According to r2SCAN+rVV10, layered hexagonal (held flat) GaN with Ca on 16.7% of the cation sites and Si on 16.7% of the cation sites (clamped to the wurtzite phase's (0001) plane at -2% biaxial strain, one quasi-random Ga32Ca8Si8N48 cell) has a mean Ga charge state from Bader partitioning, positive for electron loss of 1.60 e, a mean Ca charge state from Bader partitioning, positive for electron loss of 1.47 e, a mean Si charge state from Bader partitioning, positive for electron loss of 3.12 e and a mean N charge state from Bader partitioning, positive for electron loss of -1.83 e.